DFT results

We ran scalar-relativistic PBE0 on the krypton–cesium neutral-atom pair in isolation (lowest electronic state obtained, classical binary collision, repulsive part of the potential only, energy in the centre-of-mass frame) (remark: not checked against measurements) and found that its transport cross section at 100 eV is 6.09 Å², its transport cross section at 300 eV is 3.57 Å², its transport cross section at 1000 eV is 1.87 Å² and its transport cross section at 3000 eV is 0.978 Å². When the boron–iridium neutral-atom pair in isolation (lowest electronic state obtained, classical binary collision, repulsive part of the potential only, energy in the centre-of-mass frame) is calculated with scalar-relativistic r2SCAN (remark: not checked against measurements), the transport cross section at 100 eV is 2.49 Å², the transport cross section at 300 eV is 1.50 Å², the transport cross section at 1000 eV is 0.729 Å² and the transport cross section at 3000 eV is 0.334 Å². We ran scalar-relativistic MP2 on the bromine–hafnium neutral-atom pair in isolation (lowest electronic state obtained, classical binary collision, repulsive part of the potential only, energy in the centre-of-mass frame) (remark: not checked against measurements; less sure, as one determinant describes the pair poorly) and found that its transport cross section at 100 eV is 4.91 Å², its transport cross section at 300 eV is 3.11 Å² and its transport cross section at 1000 eV is 1.73 Å². We ran scalar-relativistic CCSD(T) on an isolated pair of neutral He and La atoms (lowest electronic state found, classical scattering by the repulsive part of the potential, by centre-of-mass energy) (remark: not checked against measurements) and found that its transport cross section at 100 eV is 1.99 Å², its transport cross section at 300 eV is 0.998 Å², its transport cross section at 1000 eV is 0.394 Å² and its transport cross section at 3000 eV is 0.148 Å². We ran scalar-relativistic PBE0 on an isolated pair of neutral Zn and Kr atoms (lowest electronic state found, classical scattering by the repulsive part of the potential, by centre-of-mass energy) (remark: not checked against measurements) and found that its transport cross section at 100 eV is 3.97 Å², its transport cross section at 300 eV is 2.43 Å², its transport cross section at 1000 eV is 1.37 Å² and its transport cross section at 3000 eV is 0.707 Å². We ran scalar-relativistic MP2 on the beryllium–strontium neutral-atom pair in isolation (lowest electronic state obtained, classical binary collision, repulsive part of the potential only, energy in the centre-of-mass frame) (remark: not checked against measurements; less sure, as one determinant describes the pair poorly) and found that its transport cross section at 100 eV is 2.43 Å², its transport cross section at 300 eV is 1.22 Å², its transport cross section at 1000 eV is 0.517 Å² and its transport cross section at 3000 eV is 0.199 Å². When the molybdenum–palladium neutral-atom pair in isolation (lowest electronic state obtained, classical binary collision, repulsive part of the potential only, energy in the centre-of-mass frame) is calculated with scalar-relativistic ωB97M-V (remark: not checked against measurements), the transport cross section at 100 eV is 4.60 Å², the transport cross section at 300 eV is 3.04 Å², the transport cross section at 1000 eV is 1.79 Å² and the transport cross section at 3000 eV is 0.969 Å². We ran scalar-relativistic Hartree-Fock on an isolated pair of neutral Ca and As atoms (lowest electronic state found, classical scattering by the repulsive part of the potential, by centre-of-mass energy) (remark: not checked against measurements) and found that its transport cross section at 100 eV is 4.03 Å², its transport cross section at 300 eV is 2.34 Å², its transport cross section at 1000 eV is 1.13 Å² and its transport cross section at 3000 eV is 0.558 Å². We ran scalar-relativistic ωB97M-V on an isolated pair of neutral Ar and Ga atoms (lowest electronic state found, classical scattering by the repulsive part of the potential, by centre-of-mass energy) (remark: not checked against measurements) and found that its transport cross section at 100 eV is 3.60 Å², its transport cross section at 300 eV is 2.03 Å², its transport cross section at 1000 eV is 1.03 Å² and its transport cross section at 3000 eV is 0.501 Å². When the silver–tin neutral-atom pair in isolation (lowest electronic state obtained, classical binary collision, repulsive part of the potential only, energy in the centre-of-mass frame) is calculated with scalar-relativistic LDA (remark: not checked against measurements), the transport cross section at 100 eV is 5.32 Å², the transport cross section at 300 eV is 3.49 Å², the transport cross section at 1000 eV is 1.95 Å² and the transport cross section at 3000 eV is 1.07 Å². When the neon–osmium neutral-atom pair in isolation (lowest electronic state obtained, classical binary collision, repulsive part of the potential only, energy in the centre-of-mass frame) is calculated with scalar-relativistic r2SCAN (remark: not checked against measurements), the transport cross section at 100 eV is 3.34 Å², the transport cross section at 300 eV is 2.00 Å², the transport cross section at 1000 eV is 1.05 Å² and the transport cross section at 3000 eV is 0.526 Å². When an isolated pair of neutral Cd atoms (lowest electronic state found, classical scattering by the repulsive part of the potential, by centre-of-mass energy) is calculated with scalar-relativistic ωB97M-V (remark: not checked against measurements), the transport cross section at 100 eV is 5.47 Å², the transport cross section at 300 eV is 3.51 Å², the transport cross section at 1000 eV is 1.95 Å² and the transport cross section at 3000 eV is 1.07 Å². When an isolated pair of neutral O and Cu atoms (lowest electronic state found, classical scattering by the repulsive part of the potential, by centre-of-mass energy) is calculated with scalar-relativistic ωB97M-V (remark: not checked against measurements), the transport cross section at 100 eV is 2.13 Å², the transport cross section at 300 eV is 1.22 Å², the transport cross section at 1000 eV is 0.605 Å² and the transport cross section at 3000 eV is 0.271 Å². We ran scalar-relativistic MP2 on an isolated pair of neutral S and Hg atoms (lowest electronic state found, classical scattering by the repulsive part of the potential, by centre-of-mass energy) (remark: not checked against measurements; less sure, as one determinant describes the pair poorly) and found that its transport cross section at 1000 eV is 1.44 Å². When the hydrogen–scandium neutral-atom pair in isolation (lowest electronic state obtained, classical binary collision, repulsive part of the potential only, energy in the centre-of-mass frame) is calculated with scalar-relativistic LDA (remark: not checked against measurements), the transport cross section at 100 eV is 0.805 Å², the transport cross section at 300 eV is 0.353 Å², the transport cross section at 1000 eV is 0.106 Å² and the transport cross section at 3000 eV is 0.0281 Å². We ran scalar-relativistic MP2 on an isolated pair of neutral Kr and Ru atoms (lowest electronic state found, classical scattering by the repulsive part of the potential, by centre-of-mass energy) (remark: not checked against measurements; less sure, as one determinant describes the pair poorly) and found that its transport cross section at 100 eV is 4.65 Å², its transport cross section at 300 eV is 3.00 Å², its transport cross section at 1000 eV is 1.64 Å² and its transport cross section at 3000 eV is 0.857 Å². We ran scalar-relativistic CCSD(T) on the Br–Br pair (neutral atoms, isolated) (lowest electronic state obtained, classical binary collision, repulsive part of the potential only, energy in the centre-of-mass frame) (remark: not checked against measurements) and found that its transport cross section at 100 eV is 4.49 Å², its transport cross section at 300 eV is 2.73 Å² and its transport cross section at 1000 eV is 1.45 Å². When the calcium–zirconium neutral-atom pair in isolation (lowest electronic state obtained, classical binary collision, repulsive part of the potential only, energy in the centre-of-mass frame) is calculated with scalar-relativistic PBE0 (remark: not checked against measurements), the transport cross section at 100 eV is 4.16 Å², the transport cross section at 300 eV is 2.51 Å², the transport cross section at 1000 eV is 1.29 Å² and the transport cross section at 3000 eV is 0.620 Å². We ran scalar-relativistic r2SCAN on an isolated pair of neutral Br and Bi atoms (lowest electronic state found, classical scattering by the repulsive part of the potential, by centre-of-mass energy) (remark: not checked against measurements) and found that its transport cross section at 100 eV is 5.51 Å², its transport cross section at 300 eV is 3.50 Å², its transport cross section at 1000 eV is 1.98 Å² and its transport cross section at 3000 eV is 1.08 Å². When the nickel–lutetium neutral-atom pair in isolation (lowest electronic state obtained, classical binary collision, repulsive part of the potential only, energy in the centre-of-mass frame) is calculated with scalar-relativistic r2SCAN (remark: not checked against measurements), the transport cross section at 100 eV is 3.90 Å², the transport cross section at 300 eV is 2.58 Å², the transport cross section at 1000 eV is 1.53 Å² and the transport cross section at 3000 eV is 0.858 Å². We ran scalar-relativistic LDA on the zirconium–iodine neutral-atom pair in isolation (lowest electronic state obtained, classical binary collision, repulsive part of the potential only, energy in the centre-of-mass frame) (remark: not checked against measurements) and found that its transport cross section at 100 eV is 5.69 Å², its transport cross section at 300 eV is 3.52 Å², its transport cross section at 1000 eV is 1.90 Å² and its transport cross section at 3000 eV is 1.02 Å². When the sodium–potassium neutral-atom pair in isolation (lowest electronic state obtained, classical binary collision, repulsive part of the potential only, energy in the centre-of-mass frame) is calculated with scalar-relativistic CCSD(T) (remark: not checked against measurements), the transport cross section at 100 eV is 2.94 Å², the transport cross section at 300 eV is 1.49 Å², the transport cross section at 1000 eV is 0.683 Å² and the transport cross section at 3000 eV is 0.277 Å². We ran scalar-relativistic CCSD(T) on the argon–rubidium neutral-atom pair in isolation (lowest electronic state obtained, classical binary collision, repulsive part of the potential only, energy in the centre-of-mass frame) (remark: not checked against measurements) and found that its transport cross section at 100 eV is 4.57 Å², its transport cross section at 300 eV is 2.55 Å² and its transport cross section at 1000 eV is 1.20 Å². We ran scalar-relativistic ωB97M-V on the beryllium–bismuth neutral-atom pair in isolation (lowest electronic state obtained, classical binary collision, repulsive part of the potential only, energy in the centre-of-mass frame) (remark: not checked against measurements) and found that its transport cross section at 100 eV is 2.80 Å², its transport cross section at 300 eV is 1.55 Å², its transport cross section at 1000 eV is 0.713 Å² and its transport cross section at 3000 eV is 0.309 Å².